First-principles data

Within SevenNet-0 (machine-learned potential), a (11-20)-oriented surface of rhombohedral CoCu2Al4 [R-3m] (6.9 Å thick film) is found to have a surface energy γ of 1.26 J/m2.
Within PBEsol+D3(BJ), the (010) surface of Cd4HgSe2Te3 [R3m] (6.7 Å film) (remark: doubtful: it includes the strain energy of another functional's geometry) is found to have a surface energy γ of 0.51 J/m2.
Within MS-B86bl, a (110)-oriented surface of tetragonal InSn2Se4 [I-42d] (3.5 Å thick film) (remark: doubtful: it includes the strain energy of another functional's geometry) is found to have a surface energy γ of 0.31 J/m2.
A (100)-oriented surface of tetragonal V7Sn [I4/mmm] (4.3 Å thick film) was studied in r²SCAN, where its surface energy γ equals 2.21 J/m2.
Within r²SCAN, a (001)-oriented surface of triclinic ZnVO3 [P-1] (19.9 Å thick film) is found to have a surface energy γ of 0.56 J/m2.
The (010) surface of In5As2Sb3 [Cm] (6.7 Å film) was studied in SevenNet-l3i5 (machine-learned potential), where its surface energy γ equals 0.34 J/m2.
The (110) surface of NiAlS2 [I-42d] (7.3 Å film) was studied in LDA (remark: doubtful: it includes the strain energy of another functional's geometry), where its surface energy γ equals 0.71 J/m2.
A (0001)-oriented surface of trigonal Na3InCl6 (18.5 Å thick film) was studied in LDA (remark: doubtful: it includes the strain energy of another functional's geometry), where its surface energy γ equals 0.14 J/m2.
A (110)-oriented surface of tetragonal ZrW2MoN2 [P4mm] (4.3 Å thick film) was studied in r²SCAN, where its surface energy γ equals 1.85 J/m2.
A (10-10)-oriented surface of hexagonal MgCu3Zn2 [P63/mmc] (7.2 Å thick film) was studied in HSE03 (remark: doubtful: it includes the strain energy of another functional's geometry), where its surface energy γ equals 1.36 J/m2.
A (010)-oriented surface of orthorhombic Hf6CN5 [Cmmm] (20.4 Å thick film) was studied in r2SCAN+rVV10+SOC (remark: doubtful: it includes the strain energy of another functional's geometry), where its surface energy γ equals 1.81 J/m2.
A (11-20)-oriented surface of rhombohedral ordered Mg0.25Hg0.75Te [R3m] (9.2 Å thick film) was studied in r²SCAN, where its surface energy γ equals 0.19 J/m2.
Within r2SCAN+D3(BJ)+SOC, the (010) surface of Zn3SSe2 [Cc] (17.6 Å film) (remark: doubtful: it includes the strain energy of another functional's geometry) is found to have a surface energy γ of 0.62 J/m2.
Within GGA-PBEsol, a (100)-oriented surface of tetragonal Zn7Al [I4/mmm] (9.7 Å thick film) is found to have a surface energy γ of 1.08 J/m2.
Within r2SCAN+D3(BJ)-ATM, a (10-10)-oriented surface of trigonal MgRh3In2 [P-3m1] (3.9 Å thick film) is found to have a surface energy γ of 2.06 J/m2.
A (100)-oriented surface of tetragonal Sr2NiO3Cl [P4/nmm] (5.7 Å thick film) was studied in LDA (remark: doubtful: it includes the strain energy of another functional's geometry), where its surface energy γ equals 1.19 J/m2.
A (110)-oriented surface of tetragonal Si2C [I41/amd] (6.9 Å thick film) was studied in GGA-PBEsol (remark: doubtful: the reference from which the result counts may be unsound), where its surface energy γ equals 2.03 J/m2.
The (11-20) surface of Ru2CoAl3 [P-3m1] (10.4 Å film) was studied in MACE-MPA-0 (machine-learned potential), where its surface energy γ equals 2.26 J/m2.
Within GGA-PBEsol, a (10-10)-oriented surface of trigonal Sc3Ir2Co [P-3m1] (7.7 Å thick film) is found to have a surface energy γ of 2.21 J/m2.
A (010)-oriented surface of orthorhombic Fe4Co4PtNi [Amm2] (5.4 Å thick film) was studied in BLYP (remark: doubtful: it includes the strain energy of another functional's geometry), where its surface energy γ equals 1.95 J/m2.
The (001) surface of WPd4 [I4/m] (3.8 Å film) was studied in GGA-PBEsol, where its surface energy γ equals 2.24 J/m2.
Within EAM (force field), the (100) surface of Pt7Ag4 [C2/m] (8.9 Å film) is found to have a surface energy γ of 1.30 J/m2.
A (101)-oriented surface of tetragonal PtAuSn4 [P4/mmm] (11.4 Å thick film) was studied in AM05 (remark: doubtful: it includes the strain energy of another functional's geometry), where its surface energy γ equals 0.56 J/m2.
Within PET-OMAD-S (machine-learned potential), the (101) surface of Ca4Ga2N [I41/amd] (9.3 Å film) is found to have a surface energy γ of 0.60 J/m2.
A (100)-oriented surface of monoclinic Nb8V2Mo [C2/m] (15.1 Å thick film) was studied in r2SCAN+D3(BJ), where its surface energy γ equals 3.21 J/m2.
A (010)-oriented surface of orthorhombic Ba5ZnIn2 [Pbam] (14.1 Å thick film) was studied in r2SCAN+SOC (remark: doubtful: it includes the strain energy of another functional's geometry), where its surface energy γ equals 0.32 J/m2.
Within rev-vdW-DF2, a (001)-oriented surface of orthorhombic LaRhSi2 [Cmcm] (8.4 Å thick film) (remark: doubtful: it includes the strain energy of another functional's geometry) is found to have a surface energy γ of 1.42 J/m2.
Within WC, a (10-10)-oriented surface of hexagonal Mg3Y3Au2Cu [P-62m] (13.0 Å thick film) (remark: doubtful: it includes the strain energy of another functional's geometry) is found to have a surface energy γ of 1.53 J/m2.
Within HISS, the (001) surface of In2AlSb3 [Pmmn] (10.5 Å film) (remark: doubtful: it includes the strain energy of another functional's geometry) is found to have a surface energy γ of 0.32 J/m2.
Within HSE, a (010)-oriented surface of orthorhombic Ti6Ir5 [Cmmm] (12.7 Å thick film) (remark: doubtful: it includes the strain energy of another functional's geometry) is found to have a surface energy γ of 1.97 J/m2.
Within r²SCAN, a (010)-oriented surface of orthorhombic Ta3W2Mo3 [Immm] (4.5 Å thick film) is found to have a surface energy γ of 3.09 J/m2.
Within GGA-PBEsol, a (100)-oriented surface of tetragonal Cs2CuAuCl6 [I4/mmm] (10.7 Å thick film) is found to have a surface energy γ of 0.13 J/m2.